Computed values

PBE gives Zr2Ni2GeSi in Pmn2_1, #31 (remark: doubtful: the average over energy may be far from the value at the Fermi level itself, and can even change the other way) an electronic DOS in a window of about ±0.4 eV centered on the Fermi energy of 0.470 states/eV per atom.